1. gaseous Sc(vinyl)Cl2, name: dichloro(vinyl)scandium: ωB97X-D3(BJ) Sc-C distance (center to ligand) 2.097 Å, Sc-Cl distance (center to ligand) 2.295 Å, C-Sc-Cl angle 118 degrees, Cl-Sc-Cl angle 123 degrees
2. gas-phase ligand exchange ScCp3 + Al(CH3)3 → Sc(CH3)Cp2 + Al(CH3)2Cp: ωB97X-D3(BJ) Sc-C distance (reacting bond in the first reactant) 2.51 Å, Sc-C Mayer bond order (reacting bond in the first reactant) 1.66, Hirshfeld charge on the Sc in the first reactant 0.43 e, Al-C distance (reacting bond in the second reactant) 1.96 Å, Al-C Mayer bond order (reacting bond in the second reactant) 1.05, Hirshfeld charge on the Al in the second reactant 0.59 e